First-principles data

PET-MAD-S 1.6 (machine-learned potential) predicts that In2Ag2TeS3 [C2] has a formation enthalpy of -0.5 eV atom⁻¹.
BLYP predicts that Hf2Ta2V3C7 [R-3m] (remark: doubtful: it includes the strain energy of another functional's geometry) has a formation enthalpy of -0.7 eV atom⁻¹.
MS2 gives LaC8 [P6/mmm] a formation enthalpy of -0.1 eV atom⁻¹.
MS-PBEl gives AlZnTi3 [Cmcm] (remark: doubtful: it includes the strain energy of another functional's geometry) a formation enthalpy of -0.3 eV atom⁻¹.
PET-OMat-S (machine-learned potential) predicts that Ag2NiCo2Rh [P1] has a formation enthalpy of 0.2 eV atom⁻¹.
DFT (LDA) gives Y2Ge2O7 [C2/m] (remark: doubtful: it includes the strain energy of another functional's geometry) a formation enthalpy of -2.9 eV atom⁻¹.
DFT-PBEsol predicts that Sr4Pd2Au [R-3m] has a formation enthalpy of -0.5 eV atom⁻¹.
DFT-r2SCAN predicts that MoCo2 [P63/mmc] has a formation enthalpy of 0.2 eV atom⁻¹.
DFT-r2SCAN gives SnMn [P6/mmm] a formation enthalpy of 0.0 eV atom⁻¹.
DFT-r2SCAN gives Pt2Co5 [C2/m] (remark: doubtful: it includes the strain energy of another functional's geometry) a formation enthalpy of -0.1 eV atom⁻¹.
PET-MAD-S 1.6 (machine-learned potential) gives HgInAu4Ag2Mg4 [P2/m] a formation enthalpy of -0.4 eV atom⁻¹.
PET-MAD-S 1.6 (machine-learned potential) predicts that BiPd4P [Cm] has a formation enthalpy of -0.3 eV atom⁻¹.
r2SCAN+SOC predicts that Mg3RhPt2 [P-3m1] (remark: doubtful: it includes the strain energy of another functional's geometry) has a formation enthalpy of -0.8 eV atom⁻¹.
r2SCAN+SOC gives Zn2AgAu2Ca [P-3m1] (remark: doubtful: it includes the strain energy of another functional's geometry) a formation enthalpy of -0.5 eV atom⁻¹.
SOGGA predicts that Fr5BrClI3 [Cm] has a formation enthalpy of -1.7 eV atom⁻¹.
DFT-PBEsol gives CsTl2NbTe3Se [Cm] a formation enthalpy of -0.5 eV atom⁻¹.
DFT-PBEsol predicts that Ti2TaNbC2 [P3m1] has a formation enthalpy of -0.6 eV atom⁻¹.
PET-MAD-S 1.6 (machine-learned potential) predicts that Ag2SiSTe2 [Cmc21] has a formation enthalpy of -0.2 eV atom⁻¹.
PET-OMat-S (machine-learned potential) gives PdCo2Si2 [P4/mbm] a formation enthalpy of -0.5 eV atom⁻¹.
r2SCAN+SOC gives AlAu2Ti5 [I4/mmm] (remark: doubtful: it includes the strain energy of another functional's geometry) a formation enthalpy of -0.4 eV atom⁻¹.
MS-B86bl gives PtAgF6 [P-31c] (remark: doubtful: it includes the strain energy of another functional's geometry) a formation enthalpy of -1.1 eV atom⁻¹.
DFT (LDA) predicts that Zn2Ca3Sr2 [C2/m] has a formation enthalpy of 0.0 eV atom⁻¹.
DFT-HSE06 predicts that HgCsBrCl2 [P21/m] (remark: doubtful: it relaxed to a cell whose proportions differ from the given one's by over 8%) has a formation enthalpy of -1.3 eV atom⁻¹.
DFT-r2SCAN predicts that BiSc3SeS5 [P21/m] has a formation enthalpy of -1.7 eV atom⁻¹.